First-principles data

PBEsol on HSE06 geometries run on AlN, substitutional Zr impurity at the Al site complexed with a substitutional Sc impurity at the Al site, charge -1, spin 1, about Cs symmetry, nucleus: Al with 4 N at 1.87 to 1.88 Å, 2.89 Å from the atom with the most spin, mean of 2 alike finished: aluminum-27 nuclear quadrupole coupling eQV_zz/h = -3.00 MHz, ∫(ρ↑ − ρ↓) dV over the atom's Voronoi cell = 0.057 electrons